First-principles data

We ran r2SCAN+rVV10 shifted to the HSE06 gap on C32H32N6O2 (P-1) and found that its photon energy at which the direct absorption coefficient reaches 1 μm⁻¹ is 3.56 eV, its computed absorption onset energy minus bandgap is 0.02 eV, its photon energy at which the direct absorption coefficient reaches 10 μm⁻¹ is 4.31 eV, its direct optical absorption coefficient α at λ = 589 nm is 0.00 per μm and its ideal solar cell efficiency for a 0.5 μm thick absorber with direct absorption only is 0.9 %. We ran r²SCAN on InPt2Ge (Pmmn) and found that its Im ε_inter at ħω = 3 eV is 10 and its Im ε_inter at ħω = 5 eV is 8.6.